Calculated properties

formula, symmetry, functional, result
MgZr2Se4, P2/m, r2SCAN, mean Bader basin volume (Mg) 5.9 Å³; mean Bader basin volume (Zr) 14.3 Å³; mean Bader basin volume (Se) 31.4 Å³
Al2WV6, #162, r2SCAN, mean Bader basin volume (V) 12.9 Å³; mean Bader basin volume (W) 19.0 Å³; mean Bader basin volume (Al) 15.1 Å³
MgBa3Si2O8, #147, r2SCAN, mean Bader basin volume (Ba) 22.6 Å³; mean Bader basin volume (Mg) 4.8 Å³; mean Bader basin volume (Si) 2.8 Å³; mean Bader basin volume (O) 15.1 Å³
La4CSeS2, #10, r²SCAN+rVV10, mean Bader basin volume (La) 22.4 Å³; mean Bader basin volume (C) 22.8 Å³; mean Bader basin volume (Se) 30.4 Å³; mean Bader basin volume (S) 29.1 Å³